Simulation summary

r²SCAN predicts that Na₂SO₃ (sodium sulphite) (P3̄, trigonal) has a static k value of 6.
r²SCAN gives ZnS (zinc(II) sulfide) (P3m1, trigonal) a static k value of 8. In experiments on ZnS (β, F-43m), the static permittivity is 8.3.
r²SCAN predicts that GaGeSiAs (R3m, rhombohedral) has a static k value of 13.
r2SCAN+rVV10 gives Mg₄As₂Se (R3̄m, rhombohedral) a static k value of 23.
LDA gives Pb₂TeSe (R3̄m, rhombohedral) a static k value of 174.
r²SCAN gives PdPtP4 (P21/c) a static k value of 25.
r²SCAN gives eulytite (bismuth orthosilicate) a static k value of 16. In the lab, it shows a static permittivity of 13.3 (ceramic, at 15 GHz, sintered tape).
r2SCAN+rVV10 gives Sc(N3)Cl2 (P-1) a static k value of 10.
r²SCAN gives CuAsCl (P3̄m1, trigonal) a static k value of 9.
r²SCAN predicts that YCsS₂ (R3̄m, rhombohedral) has a static k value of 12.
r2SCAN+rVV10 gives CdTaVO6 (Cm) a static k value of 96.